First-principles data

vdW-DF-cx gives NiIrO$_4$ [I4$_1$md] a density of states within about 0.4 eV of the Fermi level of 0.617 states/eV per atom, a spin polarisation near the Fermi level of 0.80 % and a largest spin moment on one atom of 0.672 μB. r2SCAN predicts that the (11-20) ScCaB$_4$ surface [P6/mmm] (d$_{slab}$ = 4.8 Å) has a work function of 3.28 eV. r2SCAN gives the (110) Ni$_4$Sc$_5$Mg surface [P4/mmm] (d$_{slab}$ = 4.5 Å) a surface energy of 1.26 J/m². PBEsol gives the (10-10) Hf$_4$CN$_3$ surface [P-3m1] (d$_{slab}$ = 8.2 Å) a work function of 3.54 eV.